DFT results

DFT (PBEsol) run on LaB6 [Pm-3m], Sr substituting for La, 1 in 4 (remark: doubtful) finished: substitution energy E_sub = 0.77 eV
DFT (PBEsol) run on (010)-oriented Ni2GeSi surface [P2_1/m], t_film = 5.1 Å finished: mean NN distance = 2.261 angstrom, z_max − z_min of the slab's atomic positions = 3.410 angstrom, shortest interatomic contact = 2.232 angstrom
DFT (r2SCAN) run on (110)-oriented HfTaNbC3 surface [I4mm], t_film = 4.5 Å finished: mean NN distance = 2.174 angstrom, z_max − z_min of the slab's atomic positions = 2.316 angstrom, shortest interatomic contact = 2.124 angstrom
PET-OMAD-S+D3(BJ) (machine-learned potential) run on Mo4S5Se3 [P3m1], neutral S vacancy (site 5 of 5), 36-atom cell, from the pure elements finished: E_f = 3.48 eV